{"compound": "wurtzite GaN with Mg on 16.7% of the cation sites and Hf on 16.7% of the cation sites", "system": "stress-free, one quasi-random Ga32Mg8Hf8N48 cell, lowest unconstrained path found for polarization reversal in 48 formula units", "method": "DFT-r2SCAN", "remark": "not checked against measurements", "barrier height for polarization switching [meV per formula unit]": 84.0}
{"compound": "a-InGaZnO (In:Ga:Zn = 2:1:3)", "system": "In atom (neighbours O at 2.10, 2.12, 2.17, 2.23, 2.26 and 2.35 Å; nearest metal In at 3.21 Å; 3.12 Å from the defect) at interstitial H (charge 0; as H on metal; nearest metals Zn at 1.8 Å, Zn at 1.9 Å, Zn at 2.6 Å, Ga at 2.6 Å and Zn at 3.0 Å)", "method": "DFT-r2SCAN", "remark": "a learned potential made the glass; the structure isn't a minimum in HSE06; this method's Ga and In couplings were 30 to 70% too small in two measured radicals; the isotropic part lacks core polarization; this form is never the stable one in HSE06", "¹¹⁵In Fermi contact hyperfine coupling [MHz]": -25.7, "principal value of A(¹¹⁵In) with the smallest magnitude [MHz]": -24.8, "principal hyperfine parameter A_ii of ¹¹⁵In (second largest in magnitude) [MHz]": -25.7, "¹¹⁵In HFCC (largest-magnitude principal component) [MHz]": -26.6}
{"compound": "Li2PdH2", "space_group": "I4/mmm", "system": "DFT-r2SCAN optimised crystal structure", "method": "PBEsol + Boltzmann transport with a constant relaxation time", "remark": "the same calculation in r2SCAN missed its lab check on Hall coefficients for a constant mean free path; so anisotropic that a polycrystal's value can lie far from the mean", "normal Hall coefficient at 295 K (low field along a, negative for n-type conduction) [×10⁻¹⁰ m³/C]": -3.67, "ordinary Hall coefficient R_0 in the low-field limit (T = 295 K, H ∥ c, negative for electrons) [×10⁻¹⁰ m³/C]": -6.53, "directionally averaged low-field Hall coefficient R_0 at T = 295 K [×10⁻¹⁰ m³/C]": -4.63}
{"compound": "Si2N2O", "space_group": "Cmc21", "system": "B_Si, charge 0, spin 1/2, about C1 symmetry, nucleus: N with 1 B at 1.70 Å and 2 Si at 1.79 to 1.81 Å, with the most spin", "method": "r2SCAN on HSE06 geometries", "¹⁴N nuclear quadrupole coupling constant [MHz]": 3.22, "integrated spin magnetization in the atom's Voronoi volume [electrons]": 0.705}
{"compound": "α-cristobalite SiO2(101) with 4.9 single Si-OH groups per nm²", "system": "reaction O-SiMe3* + HfCl4 → O-HfCl3* + SiMe3Cl (inhibitor's displacement; following O-H* + SiMe3(NMe2) → O-SiMe3* + HNMe2; the grafted Si is bonded to one O of the surface), 1.63 nm² supercell", "method": "HSE06-D3(BJ)//r2SCAN+rVV10", "remark": "not checked against measurements", "energy barrier measured from the adsorbed state [eV]": 2.09, "ΔE_TS with reactants at infinite separation as reference [eV]": 0.90, "energy barrier of the reverse surface reaction, from adsorbed products [eV]": 1.64, "E_a,overall incl. desorption (largest energy increase from any state to a later one) [eV]": 2.09}
{"compound": "bare Co(0001) slab", "system": "reaction C6H17N2Si* + H2 → SiMe2(NMe2)2 + H* at a full inhibitor layer of bis(dimethylamino)dimethylsilane (bound by SiMe2(NMe2)2 → SiC6H17N2* + ½ H2; 0.7 per nm²), surface cell area 1.47 nm²", "method": "r2SCAN+rVV10", "remark": "this method missed its lab check on layers' densities and losses", "reaction energy from the separated reactants to the adsorbed products [eV]": -0.99, "reaction energy between isolated reactants and isolated products [eV]": 0.54, "byproduct desorption energy, E_des [eV]": 1.53}
{"compound": "2H-MoSe2 (P63/mmc) with P on 2.08% of the Se sites (6.7×10²⁰ cm⁻³)", "system": "bulk layered crystal, periodic array of neutral dopants, at the undoped r2SCAN+rVV10 lattice, no spin-orbit coupling", "method": "TASK on r2SCAN+rVV10 geometries", "remark": "the same calculation in HSE06 missed its lab check", "computed ΔE_g on doping (host-like band edges) [eV]": -0.104}
{"compound": "gas-phase dissociative ionization e⁻ + BCl3(OMe2) → BCl3⁺ + Me2O + 2 e⁻", "method": "CCSD(T)//ωB97X-D3(BJ)", "remark": "not checked against measurements", "thermochemical threshold at 0 K [eV]": 12.12}
{"compound": "bromine adatom on a clean ruthenium (0001) surface", "system": "coverage of 0.99 × 10¹⁴ cm⁻²", "method": "rev-vdW-DF2", "shortest bond length between an Br atom of the adsorbate and an Ru atom of the surface [angstrom]": 2.59}
{"compound": "monoclinic HfO2", "space_group": "P21/c", "system": "Au_Hf, charge 0, spin 1/2, about C1 symmetry, nucleus: Hf with 7 O at 2.04 to 2.25 Å, 3.49 Å from the atom with the most spin", "method": "r2SCAN on HSE06 geometries", "remark": "this charge is never the stable one", "integrated spin magnetization in the atom's Voronoi volume [electrons]": -0.001}
{"compound": "the gas-phase dissociative ionization e⁻ + Ir(C2H4)2 → Ir(C2H4)⁺ + C2H4 + 2 e⁻", "method": "PBE0-D3(BJ)//ωB97X-D3(BJ)", "remark": "not checked against measurements", "thermochemical threshold at 0 K [eV]": 9.84}
{"compound": "gas-phase dissociation GaMeI2⁻ → GaMeI⁻ + I", "method": "ωB97M-V//ωB97X-D3(BJ)", "remark": "not checked against measurements", "0 K dissociation energy [eV]": 2.32}